Calculated properties

am-InGaZnO₄, O atom (bonded to 2 Ga and 1 Zn; to 3 Ga without the defect; 1.62 Å from the defect) at an O vacancy (charge 0; the missing O was bonded to 2 Ga and 1 Zn; nearest metals Ga at 1.1 Å, Zn at 2.1 Å, Ga at 2.8 Å, Ga at 3.0 Å and Ga at 3.2 Å)
functional: LAK on r2SCAN geometries
remark: such values missed their lab check; a learned potential made the glass
quadrupole coupling C_Q of ¹⁷O: 4.13 MHz